Simulation summary

Task: estimate the PBE0-D3(BJ)//ωB97X-D3(BJ) result for the gas-phase protolysis Hf(CH3O)4 + CH3CH2OH → Hf(CH3CH2O)(CH3O)3 + CH3OH (remark: the same calculation in ωB97M-V missed its lab check on transition metals' reaction enthalpies).
Answer: enthalpy change of the reaction at 298 K -0.8 kJ/mol

Q: What does HSE06+rVV10 on r2SCAN+rVV10 geometries give for free-standing defect-free H-phase WSe2 monolayer with one Ta adatom, at 6% biaxial tensile strain (remark: not checked against measurements; a trap on the path costs more to leave)?
A: The ΔE‡ for passage through the sheet, relative to the landing site is 0.02 eV.

Q: What does r2SCAN on r2SCAN+rVV10 geometries give for reacted O3 (split into HO2 (with H from the slab, on Hf) and H2NO (with NH2 from the slab, with no bond to the surface)) on aminated m-HfO2(001) (3.8 μ-NH2 nm⁻², 3.8 μ-OH nm⁻²) (areal coverage of 0.95 per square nanometer) (remark: the surface is metastable, as it has a lower form; other products may be lower)?
A: The adsorption-induced vacuum level shift ΔE_vac (relative to the surface without adsorbate) is 0.40 eV.

Task: estimate the RPBE-D3//r2SCAN+rVV10 result for GaN(0001) with NH2 on three of every four top Ga atoms and NH3 on the fourth, with adsorbed ClF3 (intact molecule, surface coverage 0.95 nm^-2) (remark: not checked against measurements; the slab has an unscreened polarization field; at best metastable, as a reacted form is lower in r2SCAN+rVV10).
Answer: E_ads (negative for stable adsorption) -0.94 eV

Task: estimate the DD-r2SCAN result for C on O's site next to Ga on Al's site in alpha-Al2O3 [R-3c] (in its lowest form at each charge) (remark: not checked against measurements).
Answer: relaxation volume (charge state -1, electron reservoir at the VBM) 9.4 Å^3 and V_rel (q = -1, EF = CBM) 1.4 Å^3

Q: What does DFT-r2SCAN give for NiAl3 [Pnma] (Fe3C type, c < a < b setting, sheared along [001] on (110) with all other stresses zero)?
A: The τ_true at shear strain γ = 1.4% is 1.18 GPa, the τ_true at shear strain γ = 3.5% is 2.91 GPa, the τ_true at shear strain γ = 7% is 5.48 GPa, the τ_true at shear strain γ = 8.8% is 6.46 GPa, the τ_true at shear strain γ = 10.5% is 7.37 GPa and the τ_true at shear strain γ = 12.2% is 8.20 GPa.

Q: What does HSE06 ΔSCF on r2SCAN+rVV10 geometries give for a surface C atom (bonded to 3 H, and to Cl of the adsorbate; 0.5 Å above the adsorbate-free surface's top heavy atom) beside reacted AlCl3 (split into AlCl2 (on O) and CH3Cl (with CH3 from the slab, with no bond to the surface)) on α-cristobalite SiO2(101) surface with 4.9 OCH3 groups per nm² (areal coverage of 0.61 per square nanometer) (remark: its lab check passed, but had no case like this; other products may be lower)?
A: The C 1s BE (vs. E_vac of the adsorbate-free surface, one-point calibration to experiment) is 290.47 eV.

Q: What does RPBE at r2SCAN's lattice give for the Mg_Ti–N_O pair in anatase (TiO2) (q = 0, point group C1)?
A: The bond length r(N–O) in the defect centre is 1.380 Å.

Task: estimate the harmonic transition-state theory on r2SCAN+rVV10//rev-vdW-DF2 result for the surface step NH_ads → H_ads + N_ads on D0_23-ZrAl3(110) (Al-terminated) (remark: the same calculation in rev-vdW-DF2 missed its lab check on barriers).
Answer: log10 of the forward rate constant in s⁻¹ at 200 °C -1.6, log10 of the forward rate constant in s⁻¹ at 300 °C 1.0, log10 of the forward rate constant in s⁻¹ at 400 °C 2.8 and 300 °C reverse rate constant per site at unit coverages, log10(k/s⁻¹) 1.7

Q: What does DFT-r2SCAN give for an H atom (neighbours Ga at 1.54 Å (which has 3 O); nearest O at 2.62 and 2.73 Å) at interstitial H (charge -1; as H on metal; nearest metals Ga at 1.5 Å, Ga at 2.7 Å, Ga at 2.8 Å, Ga at 3.2 Å and Zn at 3.3 Å) in InGaZnO4 (amorphous, low density, 5.53 g/cm³) (remark: such values missed their lab check, which had only other elements; a learned potential made the glass; usually not the lowest form at this charge; includes a lasting rearrangement of the glass)?
A: The C_Q (e²qQ/h) of ²H is 0.083 MHz and the asymmetry parameter η of the electric field gradient tensor is 0.06.

Task: estimate the DFT-r2SCAN result for Mn at the Σ9 symmetric tilt GB in fcc Rh with boundary plane (221) and tilt axis [1-10] (Rh-site substitution, solute areal density 2.31 nm⁻²).
Answer: nearest-neighbor Mn-Rh distance (shortest) 2.66 Å, QTAIM (Bader) atomic charge of the Mn solute 0.93 e, normal expansion relative to the clean grain boundary 0.00 Å and Mn dopant magnetic moment 3.72 μB

Q: What does r2SCAN with HSE06 band edges give for Rh_Be in wurtzite BeO [P63mc] (remark: the carriers may be the host's own; a charge may not be stable; a further charge may be stable)?
A: The highest stable charge q is 3 e.

Task: estimate the LAK ΔSCF on r2SCAN geometries result for an O atom (of a hydroxyl; neighbours Zn at 1.97 Å (which has 4 O), Zn at 1.98 Å (4 O), Zn at 2.46 Å (5 O); H at 0.971 Å; 0.97 Å from the defect) at interstitial H (charge +1; as a hydroxyl; nearest metals Zn at 2.3 Å, Zn at 2.3 Å, Zn at 2.5 Å, Zn at 2.6 Å and Zn at 2.6 Å) in amorphous oxide of Ga and Zn in the atomic ratio 1:5 (remark: a learned potential made the glass; without the cell's charged background, about 0.2 eV higher per unit of positive charge).
Answer: O 1s XPS binding energy shift vs. the mean over O atoms in the defect-free film 1.28 eV

Task: estimate the harmonic transition-state theory on optB88-vdW//rev-vdW-DF2 result for the reaction SiH2I2* → SiH2I* + I* on Si-terminated TaSi2(10-12) precovered with 3.9 N(CH3)2 per nm² (1.53 nm² cell) (remark: the same calculation in rev-vdW-DF2 missed its lab check on clean surfaces' barriers; the layer rearranges into a higher form than its reference, and a lower one may exist; any barrier to entering the layer is left out; only an estimate, as no saddle converged).
Answer: common logarithm of the reaction probability per surface collision from the gas phase at 300 °C, layer blocking not included -8.2

Task: estimate the r2SCAN-D4//ωB97X-D3(BJ) result for gaseous Cu(nacnac)(CNMe) (name: (N,N'-dimethyl-2,4-pentanediiminato)(methyl isocyanide)copper) (remark: not checked against measurements; the ion is at best metastable).
Answer: VDE of the anion 0.58 eV

Task: estimate the RPBE ΔSCF on r2SCAN+rVV10 geometries result for an N atom (in C12H30N4W; bonded to 2 C and W) of reacted W(NtBu)2(NMe2)2 (split into C10H24N3W (on N and Ta) and C2H6N (on Ta)) on bare cubic TaN(100), distorted (coverage 0.65 per nm²) (remark: not checked against measurements; the thin slab distorts; the surface is metastable, as it has a lower form; the slab is probably too thin, so it may be 0.4 eV off; other products may be lower; the hole is probably overscreened in this small cell).
Answer: core-level N 1s binding-energy shift (relative to N bonded to 2 C and W in gaseous W(NtBu)2(NMe2)2, after adding the adsorbate-free surface's work function) -1.26 eV

Q: What does r2SCAN+rVV10 give for Mn_2 cluster on monolayer MoTe2 (unreacted adsorbed state) (remark: this method missed its lab check; an atom lies within the surface; rests on an intact structure that is metastable against reacting with the surface; its magnetic state differs between methods; the flat form isn't level)?
A: The flat-lying to heaped or upright conversion energy is 1.01 eV.

Task: estimate the DFT-HSE06 result for the Al_Si–Be_Si pair in 4H-SiC (4H polytype, charge -1, spin 1, on the hexagonal site of Si and the hexagonal site of Si, about C1 symmetry, nucleus: Si with 4 C at 1.84 to 1.90 Å, 1.87 Å from the atom with the most spin) (remark: the ground state is unsure; the isotropic part lacks core polarization).
Answer: smallest-magnitude principal value of the ²⁹Si hyperfine tensor 12.2 MHz, ²⁹Si hyperfine parameter A2 (principal values ordered by magnitude) 13.3 MHz and largest-magnitude principal component of A(²⁹Si) 14.1 MHz

Q: What does DFT-PBEsol give for Co [P63/mmc] (fully relaxed (11-22)[-1-123] shear deformation)?
A: The τ_true at shear strain γ = 1.4% is 1.96 GPa, the τ_true at shear strain γ = 3.5% is 4.82 GPa, the τ_true at shear strain γ = 7% is 8.94 GPa, the τ_true at shear strain γ = 10.5% is 11.8 GPa, the τ_true at shear strain γ = 12.2% is 12.5 GPa and the τ_true at shear strain γ = 14% is 12.7 GPa.

Task: estimate the RPBE on rescaled r2SCAN geometries result for one oxygen atom introduced into the amorphous W2N structure (single supercell, highest TS on the easiest percolation path, d(W) = 1.94, 1.97, 1.99 Å, w/o ZPE) (remark: not checked against measurements; the glass itself settled at a site, which makes this unsure; a cell of the glass isn't fully settled; the settled glass's own saddles weren't calculated, which makes the barrier unsure; a most stable site has a host atom moved to another place, and a lower one may have been missed; for H in metallic glasses such barriers are mostly above the measured ones; a learned potential made the glass).
Answer: diffusivity activation energy (Ea) 2.92 eV

Task: estimate the DFT-HSE06 result for m-phase ZrO2 (P21/c) containing aluminum at 3.12% and vanadium at 3.12% of all cations (no applied stress, one SQS realization with cell contents Zr30AlVO64) (remark: not checked against measurements).
Answer: smallest pseudocubic lattice constant 5.134 Å, second-longest pseudocubic lattice parameter 5.146 Å and pseudocubic long-axis length 5.342 Å

Task: estimate the DD-r2SCAN result for N_i in monoclinic ZrO2 [P21/c] (spin magnetic moments of 0 and 1 μB in charge states +1 and 0, respectively, metastable in charge state +1) (remark: one charge is never the lowest (negative U)).
Answer: (+1/0) thermodynamic transition level above the valence band edge 2.67 eV and (+1/0) thermodynamic transition level below the conduction band edge 3.34 eV

Q: What does rev-vdW-DF2 give for SiH4 adsorbed on Ru(0001) precovered with 3.1 Me-amd per nm² (1.59 nm² cell, Me-amd: N,N'-dimethylacetamidinate) (remark: an adsorbed state may be short-lived; it may split as it lands)?
A: The q_Bader(ads) is 0.10 e, the Δφ on adsorption is 0.14 eV and the upper end of the adsorbate's harmonic vibrational spectrum is 2051 1/cm.

Q: What does DFT-r2SCAN give for interstitial H (charge -1; with two electrons trapped on metals) in amorphous indium gallium zinc oxide with an atomic ratio of In:Ga:Zn = 3:1:1 (remark: not checked against measurements; a learned potential made the glass; without the cell's charged background, about 0.2 eV higher per unit of positive charge; with the core hole its sign may differ; most sites may ionize in a larger cell; some sites aren't minima in HSE06; most sites include a lasting rearrangement of the glass; most sites are probably less stable than at charge +1)?
A: The mean of 33 per-site averages of the initial-state O 1s XPS binding energy shift for non-hydroxyl oxygen within 4 Å of the defect, with respect to the same atoms in its absence is -0.05 eV, the initial-state O 1s BE shift (avg. over non-OH O within 4 Å of the defect vs. same atoms without it, min. of 33 sites) is -0.21 eV and the highest of 33 per-site averages of the initial-state O 1s XPS binding energy shift for non-hydroxyl oxygen within 4 Å of the defect, with respect to the same atoms in its absence is 0.29 eV.

Q: What does r2SCAN on HSE06 geometries give for Ti on Hf's site next to interstitial H in HfZrO4 [Pc] (polar orthorhombic phase, Hf and Zr in alternate (001) planes, charge -2, spin 1/2, about C1 symmetry, nucleus: Zr with 7 O at 2.05 to 2.25 Å, 3.42 Å from the atom with the most spin)?
A: The atomic spin population (Voronoi partitioning) is 0.004 electrons.

Q: What does detailed balance with unit sticking on rev-vdW-DF2 give for chd adsorbed on Mo/Si-terminated tetragonal MoSi2(110) (chd: 1,3-cyclohexadiene) (remark: this method missed its lab check on binding energies)?
A: The log10(k_des/s⁻¹) at 200 °C is -1.7, the log10(k_des/s⁻¹) at 300 °C is 1.8 and the log10(k_des/s⁻¹) at 400 °C is 4.3.

Q: What does DFT-r2SCAN give for an ordered substitutional alloy with F occupying 1/8 of the N sites in TiN [Fm-3m] (neutral Ti8N7F cell of symmetry Fm-3m, in tension along [100], other stresses relaxed)?
A: The true stress in tension at 1% strain is 4.43 GPa, the true stress in tension at 2.5% strain is 10.1 GPa, the true stress in tension at 5% strain is 17.4 GPa, the true stress in tension at 7.5% strain is 22.6 GPa, the true stress in tension at 10% strain is 25.6 GPa and the true stress in tension at 12.5% strain is 26.3 GPa.

Q: What does DFT-PBEsol give for lanthanum- and gadolinium-doped Pca2_1 Hf0.5Zr0.5O2 with the two dopants on 3.12% and 3.12% of the cation sites respectively and 1.56% of the O sites vacant for charge compensation (cell relaxed to zero stress, single Hf15Zr15LaGdO63 SQS, all units switched together via the tetragonal structure) (remark: not checked against measurements)?
A: The barrier height for polarization switching is 51.1 meV per formula unit, the energy of the switched state relative to the initial state, with the dopant sites unchanged is 27.4 meV per formula unit and the spontaneous polarization Ps (half the switched charge along c) is 48.4 μC/cm2.

Task: estimate the optB88-vdW on rev-vdW-DF2 geometries result for an ordered monolayer of the thiol C6H6S (R-SH → RS* + ½ H2, R = phenyl) on pristine Nb(110) (4.34 × 10¹⁴ molecules/cm², 2 per cell) (remark: this kind of calculation missed its lab check; such changes were mostly too negative; noisy by about 0.05 eV).
Answer: WF shift vs. uncoated substrate -1.80 eV

Q: What does HSE06-D3(BJ)//r2SCAN+rVV10 give for a neutral Ge atom on Ga's site in clean (110)-oriented GaSb surface (surface cell area 1.58 nm²) (remark: r2SCAN+rVV10 missed its lab check)?
A: The surface segregation energy referenced to layer 6, negative if favored is -0.74 eV, the segregation energy from the sixth atomic layer to the second atomic layer, negative if favourable is -0.22 eV, the segregation energy from the sixth atomic layer to the third atomic layer, negative if favourable is -0.18 eV and the energy of the atom in the fourth layer relative to the sixth layer is -0.01 eV.

Task: estimate the binary-encounter-Bethe (BEB) theory on G0W0 levels//ωB97X-D3(BJ) result for gaseous TiEtCl (name: chloro(ethyl)titanium) (remark: not checked against measurements).
Answer: peak electron-impact TICS 14.3 Å² and position of the maximum in the electron ionisation cross-section 70 eV

Q: What does BEEF-vdW on rescaled rev-vdW-DF2 geometries give for inward P diffusion at the C54 TiSi2(131) surface with Si/Ti termination (axes a < b < c, 1.4 P atoms/nm², from its most stable site up to 2.15 Å deep to that 2.15 to 4.3 Å deep) (remark: not checked against measurements; a host atom moved far off its site; metastable, as a structure with a displaced host atom lies over 1 eV lower; the saddle leads to a state with a displaced host atom; not the effective barrier, as the route passes a lower minimum that would trap the atom)?
A: The transition-state energy relative to the initial state, excluding zero-point energy is 0.49 eV.